First-principles data

According to r2SCAN on HSE06 geometries, a complex of an oxygen atom occupying a carbon lattice site and a magnesium atom occupying a silicon lattice site in 4H-SiC (4H polytype, charge +1, spin 1/2, on the hexagonal site of C and the quasi-cubic site of Si, about C1 symmetry, nucleus: Si with 4 C at 1.85 to 1.89 Å, 1.85 Å from the atom with the most spin, the higher in isotropic coupling's size of 2 such) (remark: the isotropic part lacks core polarization) has an isotropic ²⁹Si hyperfine coupling a of 25.2 MHz and an axial ²⁹Si hyperfine coupling b (A∥ = a + 2b) of -0.82 MHz.
According to r2SCAN on HSE06 geometries, interstitial Re in diamond cubic Si [Fd-3m] (charge 0, spin 1/2, about D2 symmetry, nucleus: Si with 4 Si at 2.35 to 2.39 Å and 1 Re at 2.72 Å, 2.72 Å from the atom with the most spin, mean of 2 alike, the lower in axial coupling's size of 2 such) (remark: rough, as it's sensitive to the k-mesh; the isotropic part lacks core polarization) has an isotropic ²⁹Si hyperfine coupling a of 10.4 MHz and an axial ²⁹Si hyperfine coupling b (A∥ = a + 2b) of -0.50 MHz.